Computed values

At the rigid-ion Morse (force field) level, 2H-ScCuO2 (space group P63/mmc) (+2% uniaxial strain along [0001]) shows a strain energy Es of 7.167 meV/atom and a σ (uniaxial, tension positive) of 8.879 GPa.
According to MACE-MPA-0 (machine-learned potential), B1 YN ([001], [110] shear strain component = +2.4%) has a strain energy Es of 3.396 meV/atom and a shear stress of 3.050 GPa.
According to optB86b-vdW, tetragonal AlGe2Sb (space group I-42d, #122) (biaxially strained by +1.6% in the (001) plane, cell otherwise fixed) has a strain energy Es of 4.873 meV/atom and an average in-plane normal stress (+ tensile, − compressive) of 1.756 GPa.
At the DFT-r2SCAN level, KTaAs2 (space group I-42d) (+1.6% biaxial strain in the (001) plane) shows a strain energy Es of 1.779 meV/atom and an average in-plane normal stress (+ tensile, − compressive) of 0.532 GPa.
At the rVV10 level, trigonal Sn3GeS2Se6 (space group P3m1, #156) (uniaxially strained by +2.4% along [1-100], zero transverse strain) shows a strain energy Es of 4.220 meV/atom and a σ (uniaxial, tension positive) of 2.131 GPa.
At the rigid-ion Morse (force field) level, MgZn4O5 (space group I4/mmm) (+1.5% biaxial strain in the (100) plane, other dimensions held) shows a strain energy Es of 5.469 meV/atom and an average in-plane normal stress (+ tensile, − compressive) of 6.139 GPa.
At the DFT (LDA) level, fluorite-type SrCl2 (space group Fm-3m, #225) ((001) in-plane biaxial strain of -4.5%) shows a strain energy Es of 32.85 meV/atom and an average in-plane normal stress (+ tensile, − compressive) of -4.723 GPa.
At the rVV10 level, rhombohedral TeS2 (space group R-3m, #166) (biaxially strained by -3% in the (0001) plane, cell otherwise fixed) shows a strain energy Es of 17.69 meV/atom and an average in-plane normal stress (+ tensile, − compressive) of -3.929 GPa.